DFT results

We ran r²SCAN on an O atom (bonded to 1 Ga and 3 Zn at 1.77 to 2.33 Å) in amorphous Ga-Zn-O with Ga:Zn = 1:5 (defect-free, quenched sample 2) (remark: such values missed their lab check; a learned potential made the glass) and found that its ¹⁷O NMR quadrupolar coupling parameter C_Q is -3.45 MHz and its η (EFG) is 0.71.